First-principles data

DFT-r2SCAN predicts that orthorhombic C3TaTi2 (Pnma, no. 62) has a NN Ti–C separation of 2.16 Å and a NN Ta–C separation of 2.17 Å.
DFT-r2SCAN gives tetragonal MoRhTiZr (P4mm, no. 99) a NN Ti–Mo separation of 2.71 Å, a NN Ti–Rh separation of 2.77 Å and a NN Zr–Rh separation of 2.82 Å.
r2SCAN+rVV10 predicts that triclinic C2N2S2Sn (P-1, no. 2) has a NN C–N separation of 1.17 Å, a NN C–S separation of 1.62 Å and a NN Sn–N separation of 2.18 Å.
DFT-r2SCAN gives Ba2Rh4Sn3Sb (P-4m2) a NN Rh–Sn separation of 2.67 Å, a NN Rh–Sb separation of 2.68 Å and a NN Ba–Rh separation of 3.50 Å.